Crystal  Space group  System  Theory  Remark  Mean outward NN displacement Δr around the defect [Å]  Maximum host-atom displacement Δr_max [Å]
orthorhombic YNiGe  Pnma, orthorhombic  neutral nickel-on-germanium antisite defect, supercell of 24 atoms  DFT (r2SCAN)  -  -0.020  0.183
cubic Sr3AlO  Pm-3m, cubic  neutral strontium vacancy defect, supercell of 40 atoms  DFT (r2SCAN)  -  0.157  0.199
orthorhombic HfTiSi4  Pmma, orthorhombic  neutral silicon vacancy defect (site 1 of 4), supercell of 48 atoms  DFT (r2SCAN)  -  -0.066  0.357
Hf4SSe3Te4  Pm  neutral Se-on-Te antisite (site 2 of 4), 24-atom cell  r2SCAN+D3(BJ)  -  -0.045  0.060
monoclinic Hf3ZrS6Se2  Pm, monoclinic  neutral selenium vacancy defect (next to 1 Hf and 2 Zr), supercell of 24 atoms  r2SCAN+D3(BJ)  -  0.049  0.102
Sr2CaPd4In3  P-4m2  neutral Pd vacancy (site 2 of 3), 30-atom cell  DFT (r2SCAN)  -  -0.254  0.259
monoclinic HfZr2TiS8  Cm, monoclinic  neutral hafnium-on-zirconium antisite defect (site 2 of 2), supercell of 24 atoms  r2SCAN+D3(BJ)  -  -0.018  0.020
AuCr4GaS8  F-43m  neutral Cr vacancy, 28-atom cell  DFT (r2SCAN)  not the ground state  0.065  0.193
trigonal Sn5S6Se4  P-3m1, trigonal  neutral sulfur vacancy defect (site 2 of 3), supercell of 45 atoms  r2SCAN+D3(BJ)  -  0.093  0.610
orthorhombic ScInAl2N4  Pmm2, orthorhombic  neutral aluminum vacancy defect (site 1 of 2), supercell of 32 atoms  DFT (r2SCAN)  -  0.155  0.173
Al4P3As  Amm2  neutral P vacancy (site 2 of 4), 32-atom cell  DFT (r2SCAN)  -  -0.142  0.562
orthorhombic Hf2TiNi4Ge4  Immm, orthorhombic  neutral hafnium vacancy defect, supercell of 33 atoms  DFT (r2SCAN)  -  -0.019  0.138
RuCu3Al6  P3m1  neutral Al vacancy (site 3 of 6), 30-atom cell  DFT (r2SCAN)  -  -0.113  0.516
trigonal SnPt2S2Se4  P3m1, trigonal  neutral sulfur-on-platinum antisite defect (next to 6 Se), supercell of 36 atoms  r2SCAN+D3(BJ)  -  0.076  0.102
cubic Mo6PtGa  Pm-3, cubic  neutral platinum vacancy defect, supercell of 32 atoms  DFT (r2SCAN)  -  -0.061  0.062
Mg3S2Se  Cc  neutral S vacancy (site 1 of 2), 72-atom cell  DFT (r2SCAN)  -  -0.214  0.231